Q: What does DFT-LDA give for the (110) surface of CaNiIn4 (space group Cmcm) (4.2 Å film) (remark: doubtful: it includes the strain energy of another functional's geometry)?
A: The surface energy per unit area is 1.02 J m-2.

Q: What does SG4 give for the (100) surface of CsRbH2Cl4 (space group I422) (3.6 Å film) (remark: doubtful: it includes the strain energy of another functional's geometry)?
A: The surface energy per unit area is 0.09 J m-2.

Q: What does MACE-MPA-0 (machine-learned potential) give for MoNiB₂ (010) (space group P2₁/m) (9.1 Å thin film)?
A: The surface energy per unit area is 3.22 J m-2.

Q: What does optB88-vdW give for the (100) surface of NbRu5 (space group Cmmm) (5.7 Å film) (remark: doubtful: it includes the strain energy of another functional's geometry)?
A: The surface energy per unit area is 3.17 J m-2.

Task: estimate the r²SCAN result for Ag₂Cr₂SnS₆ (110) (space group C2/m) (10.3 Å thin film).
Answer: surface energy per unit area 0.71 J m-2

Task: estimate the r²SCAN result for the (100) surface of Y3Pd (space group Pnma) (3.5 Å film) (remark: doubtful: it includes the strain energy of another functional's geometry).
Answer: surface energy per unit area 1.19 J m-2

Task: estimate the WC result for Cs₂CaClI₃ (100) (space group Immm) (10.7 Å thin film) (remark: doubtful: it includes the strain energy of another functional's geometry).
Answer: surface energy per unit area 0.15 J m-2

Task: estimate the r²SCAN result for CrIr₅ (110) (space group Amm2) (3.4 Å thin film) (remark: doubtful).
Answer: surface energy per unit area 2.78 J m-2